Computed values

We ran PBEsol on TaCo3Si5 [Imm2] and found that its mean atomic volume is 13.4 Å³ per atom.
We ran r2SCAN on NiZrO3 [R-3] (remark: doubtful) and found that its electron band mass is 2.40 m_e.
We ran SCAN on an atomically thin sheet of MoSSe (remark: doubtful) and found that its EA is 4.63 eV.
When Ag3InP2O8 [C2/m] (+1.5% (001) biaxial strain) is calculated with HSE06, the electron band mass is 0.42 m_e.
When Fe4Ni3 [I4/mmm] (-3.6% uniaxial deformation along [001]) is calculated with r2SCAN (remark: doubtful: two programs disagree under PBEsol), the spin polarisation in the vicinity of the Fermi level is -69.18 %.
When CsK2Ag3C6 [C2/m] (on the lattice of RbK2Ag3C6) is calculated with HSE06, the calculated bandgap is 3.56 eV.
We ran rVV10 on TiSnS2Se2 [C2/m] and found that its mean atomic volume is 23.4 Å³ per atom.
We ran r²SCAN+rVV10 on Ag2Sb2MnSe6 [C2/m] and found that its mean density of states in a window of roughly ±0.4 eV centred on EF is 0.380 states/eV per atom, its spin polarisation in the vicinity of the Fermi level is 35.22 % and its maximum site-projected spin moment is 4.280 μ_B.
When Ca2HgO2Br2 [C2/m] is calculated with HSE06, the calculated lowest direct band-gap energy E_dir is 4.607 eV.
When CH4 [I-43m] (at 1 GPa) is calculated with vdW-DF (remark: doubtful), the harmonic mean of the directional hole effective masses is 1.957 m_e.
We ran r2SCAN on Hf2V3Co [R-3m] (external pressure of 15 GPa) and found that its mean density of states in a window of roughly ±0.2 eV centred on EF is 0.665 states/eV per atom.
We ran SevenNet-0 (machine-learned potential) on Mn2InN [P6_3/mmc] (remark: not the ground state) and found that its mean atomic volume is 12.5 Å³ per atom.